Formula & System & Theory & Remark & Adsorption energy (negative if bound) [eV] & Binding energy relative to ½ Cl2 (negative = more stable than ½ Cl2) [eV] \\
\hline
atomic Cl adsorbed on bare rutile SnO2(110) & coverage of 0.78 × 10¹⁴ cm⁻² & HSE06-D3//r2SCAN+rVV10 & not checked against measurements; depends on the slab's thickness & -1.53 & -0.22 \\